Calculated properties

When Li2TiWO6 (R3) is calculated with GGA-PBE, the harmonic mean of the directional hole effective masses is 1.903 m0.